compound; system; method; remark; result
SiH3Cl adsorbed on Mo(111); -; rev-vdW-DF2; "this method missed its lab check; some starts fell apart, so it may be short-lived"; "surface binding energy of the adsorbate, Eb (negative if bound) -1.93 eV; energy of formation from SiH4(g), HCl(g) and H2(g) -2.68 eV"
Rh(CH2CHCH2)3 adsorbed on Rh(111) with a precoverage of 5.7 NH nm⁻²; surface cell area 1.57 nm²; r²SCAN+rVV10//rev-vdW-DF2; "the same calculation in rev-vdW-DF2 missed its lab check on clean surfaces; the slab's lower magnetic state isn't used"; surface binding energy of the adsorbate, Eb (negative if bound) -0.90 eV